Calculated properties

Formula  Symmetry  Case  Method  Scalar surface stress ½ Tr f (positive if tensile) [N/m]
cubic WAl12  Im-3, cubic  (100) surface, outermost layer 4 Al, subsurface WAl4  DFT-r2SCAN  0.9
orthorhombic NbRh2  Cmmm, orthorhombic  (010) surface, outermost layer half a plane of Rh, subsurface Nb  DFT-r2SCAN  2.9